Simulation summary

## ThCr2Si2-type BaPd2As2, V_As× defect, 25-atom supercell, elemental reference states
r2SCAN results
remark: doubtful: it includes the strain energy of another functional's geometry
E_f: 0.8 eV

## monoclinic Al2B3N5 (C2, monoclinic), V_N× defect (site 1 of 3), 30-atom supercell, elemental reference states
MACE-MPA-0 (machine-learned potential) results
E_f: 4.6 eV

## triclinic Sn2GeSSe5 (P1, triclinic), Se_Ge× defect, 36-atom supercell, elemental reference states
PET-OMAD-S+D3(BJ) (machine-learned potential) results
E_f: 0.8 eV

## rhombohedral ordered In0.5Ga0.25Al0.25As (R3m, rhombohedral), V_Al× defect, 32-atom supercell, elemental reference states
optB88-vdW results
remark: doubtful: it includes the strain energy of another functional's geometry
E_f: 3.2 eV

## monoclinic Li2Zn2GaSb (Pm, monoclinic), Sb_Zn× defect (site 5 of 6), 36-atom supercell, elemental reference states
PBE results
E_f: 0.7 eV

## tetragonal ordered Si0.375Ge0.625 (P-42m, tetragonal), V_Ge× defect (next to 1 Ge and 3 Si), -1% biaxial (001) strain, 32-atom supercell, Si-rich conditions
PBEsol results
remark: doubtful: it includes the strain energy of another functional's geometry
E_f: 3.3 eV

## SrCaGe (Pnma), neutral Ca vacancy, 24-atom cell, from the pure elements
PET-OMat-S (machine-learned potential) results
E_f: 2.0 eV

## orthorhombic ordered Ga0.4Al0.6P0.6As0.4 (Imm2, orthorhombic), P_i× defect, 30-atom supercell, elemental reference states
SevenNet-0 (machine-learned potential) results
E_f: 2.1 eV

## tetragonal ordered Hf0.5Zr0.5O2 (P-4m2, tetragonal), V_Hf× defect, 24-atom supercell, elemental reference states
PBE results
E_f: 16.2 eV

## AlB2-type TiB2, V_Ti× defect, Ti-rich limit, 24-atom supercell
MACE-MPA-0 (machine-learned potential) results
E_f: 5.1 eV

## MoSi2-type Hf2Cu (I4/mmm), neutral O interstitial, 27-atom cell, Hf-rich
MACE-MPA-0 (machine-learned potential) results
E_f: -4.4 eV

## trigonal ordered AlAs0.5Sb0.5 (P3m1, trigonal), V_As× defect (site 3 of 3), 48-atom supercell, elemental reference states
MACE-MPA-0 (machine-learned potential) results
E_f: 3.1 eV

## monoclinic Sc4Y3N7 (C2/m, monoclinic), V_Y× defect (site 1 of 2), 42-atom supercell, elemental reference states
SevenNet-0+D3(BJ) (machine-learned potential) results
E_f: 6.9 eV

## hexagonal MoAl5 (P6_322, hexagonal), V_Mo× defect, Al-rich limit, 48-atom supercell
PET-OMat-S (machine-learned potential) results
E_f: 1.7 eV

## hexagonal ordered Ge1.5Si1.5N4 (P-6, hexagonal), Si_Ge× defect, 42-atom supercell, elemental reference states
PBE results
remark: doubtful: it includes the strain energy of another functional's geometry
E_f: -2.8 eV

## InGaS2 (P-6m2), neutral Li interstitial, 32-atom cell, from the pure elements
PBE+D3(BJ) results
remark: doubtful
E_f: -0.8 eV

## orthorhombic ordered Hf0.25Ti0.75Si2 (C222, orthorhombic), V_Ti× defect (site 2 of 2), 36-atom supercell, elemental reference states
PET-OMAD-S (machine-learned potential) results
E_f: 4.0 eV

## orthorhombic Nb3SnS8 (Imm2, orthorhombic), V_Nb× defect (site 2 of 2), 24-atom supercell, elemental reference states
PBE+D3(BJ) results
E_f: 3.4 eV

## hexagonal ordered In0.5Ga0.5Se0.5Te0.5 (P-6m2, hexagonal), Ga_In× defect, 32-atom supercell, elemental reference states
PET-OMAD-S (machine-learned potential) results
remark: doubtful: it includes the strain energy of another functional's geometry
E_f: -0.2 eV

## orthorhombic SiO2 (Pna2_1, orthorhombic), V_O× defect (site 1 of 2), Si-rich limit, 24-atom supercell
SevenNet-0 (machine-learned potential) results
E_f: 0.9 eV

## trigonal ordered CdS0.75Se0.25 (P3m1, trigonal), V_S× defect (site 3 of 3), 32-atom supercell, elemental reference states
PET-OMat-S (machine-learned potential) results
E_f: 2.7 eV

## tetragonal ordered Hf0.25Zr0.5Ti0.25O2 (I-42m, tetragonal), V_O× defect (4-fold site), 24-atom supercell, elemental reference states
r2SCAN results
remark: doubtful: it includes the strain energy of another functional's geometry
E_f: 6.0 eV

## tetragonal Co2NiSi6 (I4/mmm, tetragonal), V_Si× defect (next to 4 Co), 45-atom supercell, elemental reference states
PBE+rVV10L results
remark: doubtful: it includes the strain energy of another functional's geometry
E_f: 2.4 eV

## rhombohedral ordered LiTa0.5Nb0.5O3 (R3, rhombohedral), V_Ta× defect, 40-atom supercell, elemental reference states
LDA results
remark: doubtful: it includes the strain energy of another functional's geometry
E_f: 17.8 eV